DFT results

With r²SCAN+rVV10, we obtain for orthorhombic Mg2OsC6N6 (No. 71) a volume per atom of 23.4 Å3/atom.
Calculations on hexagonal Al3ScB8 (No. 191) with DFT-r2SCAN yield a volume per atom of 8.8 Å3/atom.
Calculations on monoclinic Zr2HS3Cl3 (No. 8) with the Bethe-Salpeter equation (on r²SCAN's bands) yield a Bethe-Salpeter binding energy Eb of the first singlet exciton of 0.933 eV, a first bright exciton energy above S1 of 67 meV, a total oscillator strength of the lowest bright exciton of 0.12 per nm³, an oscillator strength f of the lowest-energy bright exciton, maximized over light polarization of 0.4 per nm³ and an exciton singlet–triplet splitting of 119.6 meV.
Calculations on Pa5Si3 (P63/mcm) with DFT-r2SCAN yield a net magnetic moment μ of 0.31 Bohr magnetons per atom.
Calculations on rhombohedral YLi3F6 (No. 146) (no spin) with DFT-r2SCAN yield a volume per atom of 10.8 Å3/atom.
Calculations on orthorhombic Hg2SO4 (No. 67) with r²SCAN+rVV10 yield a net magnetic moment μ of 0.00 Bohr magnetons per atom.
With r²SCAN+rVV10, we obtain for orthorhombic NaKTe3 (No. 59) a calculated EP at the smallest direct gap of 0.01 eV.
Calculations on trigonal ReWC (No. 156) with DFT-r2SCAN yield a TD-DFT optical penetration depth δp at λ = 30.4 nm of 21.6 nm, a TD-DFT optical penetration depth δp at λ = 58.4 nm of 5.2 nm, a TDDFT reflectance at 30.4 nm of 0.35 % and a TDDFT reflectance at 58.4 nm of 32.8 %.
Calculations on rhombohedral YCaPS (No. 160) (temperature: 300) with Boltzmann equation in PET-MAD, on a structure that the potential relaxed and DFT didn't yield a MLIP-BTE ⟨κ_lat⟩ at room temperature of 7.12 W/m·K, a phonon thermal conductivity in the direction of highest conductivity at room temperature from Boltzmann transport calculations with an ML potential of 7.88 W/m·K, a LTC in the most thermally resistive direction at room temperature from the phonon Boltzmann equation with MLIP force constants of 5.60 W/m·K, a MLIP-based Boltzmann-transport lattice thermal conductivity anisotropy (highest/lowest direction) at room temperature of 1.41, an average lattice thermal conductivity without isotope scattering at room temperature from the Boltzmann transport equation with a machine-learned interatomic potential of 7.24 W/m·K and a mean ratio of phonon linewidth to phonon frequency at room temperature from the Boltzmann equation with MLIP force constants of 1.0 %.
Calculations on orthorhombic Ta3TiB4 (No. 25) with r²SCAN+rVV10 yield a photon-energy span of the hyperbolic band of 0.00 eV, a metric chroma (C*) of 6, a lightness in CIE L*a*b* colour space of 76, a CIELAB a* of 1, a b* of 6 and a minimum ħω_p over polarizations of 3.42 eV.
With r²SCAN+rVV10, we obtain for cubic In2S3 (No. 206) a mass density of 4.74 g/cm3, an energy relative to competing phases of 49 meV/atom and a cohesion energy of 3.63 eV atom⁻¹. Experimentally, In2S3 (I41/amd) has a cohesive energy of 3.45 eV per atom (heats of formation). Experimentally, In2S3 (β, I41/amd) has a density of 4.613 g/cm³ (single crystal).
Calculations on orthorhombic Zn2AsN3 (No. 36) with DFT-HSE06 yield a calculated smallest direct band-gap energy Eg,dir of 3.18 eV and a mass density of 5.95 g/cm3.